| Compound | Symmetry | Method | Remark | Result |
|---|---|---|---|---|
| KGa(SeO3)2 | Pnma | DFT-r2SCAN | - | highest phonon frequency 856 cm-1; highest longitudinal phonon frequency at gamma 856 cm-1; mean phonon frequency 350 cm-1; Debye temperature of the mean phonon frequency 672 K; widest phonon gap 98 cm-1; zero point energy 65.2 meV/atom |
| Cd2(SeO3)F2 | No. 62 | DFT-r2SCAN | - | highest phonon frequency 825 cm-1; mean phonon frequency 285 cm-1; Debye temperature of the mean phonon frequency 548 K; widest phonon gap 172 cm-1; zero point energy 53.1 meV/atom; isochoric specific heat at 298 K 0.423 J/(g K) |
| Cu2MgO4 | No. 141 | DFT-r2SCAN | - | highest phonon frequency 746 cm-1; highest longitudinal phonon frequency at gamma 744 cm-1; mean phonon frequency 392 cm-1; Debye temperature of the mean phonon frequency 752 K; widest phonon gap 0 cm-1; zero point energy 72.9 meV/atom |
| ZnVO(PO4) | No. 15 | r²SCAN+U | - | highest phonon frequency 1139 cm-1; highest longitudinal phonon frequency at gamma 1133 cm-1; mean phonon frequency 451 cm-1; Debye temperature of the mean phonon frequency 864 K; widest phonon gap 179 cm-1; zero point energy 83.8 meV/atom |
| SrMg2As2 | No. 164 | r²SCAN+rVV10 | - | highest phonon frequency 323 cm-1; highest longitudinal phonon frequency at gamma 304 cm-1; mean phonon frequency 178 cm-1; Debye temperature of the mean phonon frequency 342 K; widest phonon gap 19 cm-1; zero point energy 33.1 meV/atom |
| Rb2USi4O12 | No. 2 | DFT-r2SCAN | - | highest phonon frequency 1186 cm-1; highest longitudinal phonon frequency at gamma 1186 cm-1; mean phonon frequency 448 cm-1; Debye temperature of the mean phonon frequency 860 K; widest phonon gap 71 cm-1; zero point energy 83.4 meV/atom |
| BaCaZnP2 | No. 36 | r²SCAN+rVV10 | - | highest phonon frequency 323 cm-1; highest longitudinal phonon frequency at gamma 323 cm-1; mean phonon frequency 176 cm-1; Debye temperature of the mean phonon frequency 338 K; widest phonon gap 0 cm-1; zero point energy 32.7 meV/atom |
| Co2MnSe4 | Fd-3m | DFT-r2SCAN | - | highest phonon frequency 287 cm-1; highest longitudinal phonon frequency at gamma 285 cm-1; mean phonon frequency 192 cm-1; Debye temperature of the mean phonon frequency 368 K; widest phonon gap 0 cm-1; zero point energy 35.7 meV/atom |
| Ge5Te6 | No. 166 | r²SCAN+rVV10 | - | highest phonon frequency 199 cm-1; mean phonon frequency 103 cm-1; Debye temperature of the mean phonon frequency 198 K; widest phonon gap 0 cm-1; zero point energy 19.2 meV/atom; isochoric specific heat at 298 K 0.237 J/(g K) |
| R-Nb2O5 | No. 12 | DFT-r2SCAN | - | highest phonon frequency 1011 cm-1; highest longitudinal phonon frequency at gamma 988 cm-1; mean phonon frequency 380 cm-1; Debye temperature of the mean phonon frequency 730 K; widest phonon gap 0 cm-1; zero point energy 70.7 meV/atom |
| Be4TeO7 | No. 216 | DFT-r2SCAN | - | highest phonon frequency 1022 cm-1; highest longitudinal phonon frequency at gamma 1022 cm-1; mean phonon frequency 563 cm-1; Debye temperature of the mean phonon frequency 1079 K; widest phonon gap 31 cm-1; zero point energy 104.6 meV/atom |
| TbAl | No. 57 | DFT-r2SCAN | - | highest phonon frequency 342 cm-1; mean phonon frequency 162 cm-1; Debye temperature of the mean phonon frequency 311 K; widest phonon gap 39 cm-1; zero point energy 30.2 meV/atom; isochoric specific heat at 298 K 0.252 J/(g K) |
| CsC4O2N2H3S | C2/m | DFT-r2SCAN | - | highest phonon frequency 3214 cm-1; mean phonon frequency 883 cm-1; Debye temperature of the mean phonon frequency 1695 K; widest phonon gap 1366 cm-1; zero point energy 164.3 meV/atom; isochoric specific heat at 298 K 0.559 J/(g K) |
| Ho3GaO6 | No. 36 | DFT-r2SCAN | - | highest phonon frequency 692 cm-1; highest longitudinal phonon frequency at gamma 692 cm-1; mean phonon frequency 330 cm-1; Debye temperature of the mean phonon frequency 633 K; widest phonon gap 23 cm-1; zero point energy 61.4 meV/atom |
| PtSiSb | P21/c | DFT-r2SCAN | may be too low, without LO-TO splitting | highest phonon frequency 432 cm-1 |
| KSmP4O12 | No. 15 | DFT-r2SCAN | - | highest phonon frequency 1353 cm-1; mean phonon frequency 506 cm-1; Debye temperature of the mean phonon frequency 972 K; widest phonon gap 100 cm-1; zero point energy 94.2 meV/atom; isochoric specific heat at 298 K 0.572 J/(g K) |